First-principles data

compound; symmetry; system; theory; highest phonon frequency at q = 0 for the cell used in the calculation [cm^-1]
ZnO; R-3m; on the lattice of NiO; PBE; 566.5